Formula, Space group, System, Functional, Remark, Valence band maximum below the vacuum level [eV], measured
Mg2AgAlS4(100) surface, I-42m, 5.7 Å thin film, r2SCAN+rVV10, -, 6.35, -
BiSb3Se6(100) surface, P2_1/m, 11.4 Å thin film, HISS+SOC, -, 5.66, -
orthorhombic perovskite cadmium metastannate(100) surface, -, 11.2 Å thin film, HSE06, -, 7.26, -
CaMg5P4(11-20) surface, P-3m1, 6.3 Å thin film, PBEsol, -, 4.61, -
SrScCuTe3(110) surface, Cmcm, 4.0 Å thin film, PBEsol, -, 4.68, -
cadmium monosulfide (CdS), P4_2/mnm, "(001) slab, 10.4 Å thin film", PBEsol, -, 5.87, CdS (phase not stated): ionisation energy = 7.26 eV (photothreshold)
Ba2CuGe2O7(100) surface, P-42_1m, 4.2 Å thin film, r²SCAN, -, 4.90, -
B4PAs2Sb(010) surface, Cm, 8.5 Å thin film, r²SCAN, -, 5.40, -
Ca2CuF8(100) surface, C2/m, 4.4 Å thin film, PBEsol, -, 6.53, -
dibismuth triselenide (Bi2Se3), R-3c, "(0001) slab, 6.5 Å thin film", HSEsol, -, 5.30, -
PbSnO3, C2/m, "(100) surface, 12.5 Å film", PBEsol, -, 6.58, -
BaSrCrO4(110) surface, P2_1/m, 8.0 Å thin film, HSEsol, -, 3.95, -
MgMoF6, C2/m, "isolated sheet, layer count 2", r2SCAN+D3(BJ), -, 6.58, -
CaMgS2(001) surface, Cmcm, 10.9 Å thin film, PBEsol+D3(BJ), -, 5.20, -
rubidium bisulfide (RbHS), Cmcm, "(100) slab, 4.9 Å thin film", BLYP, -, 4.37, -
ditin trioxide (Sn2O3), -, "Sb_Sn (6-fold site) in a sheet, 1-in-12 replacement", HSEsol, doubtful, 4.73, -
CdCo2F6(10-10) surface, P-31m, 4.5 Å thin film, r²SCAN, -, 5.55, -
AgZnGaTe3(010) surface, Cm, 8.7 Å thin film, HSE12, -, 5.81, -
ScSeS(110) surface, C2/m, 14.5 Å thin film, HSEsol, -, 4.70, -
Pb4SSeTe2(010) surface, C2/m, 8.8 Å thin film, PBEsol, -, 4.73, -
anhydrous magnesium sulfate (MgSO4), I-4, "(100) slab, 13.1 Å thin film", PBEsol, -, 8.21, -
Sb6S2Te7(110) surface, C2/m, 8.2 Å thin film, HSE06, -, 5.31, -
MnPt3O8, -, "Sb_Pt in a sheet, 1-in-9 replacement", r2SCAN+rVV10, -, 6.16, -
MgY2Te4, C2/m, "(010) surface, 8.5 Å film", LDA, -, 5.82, -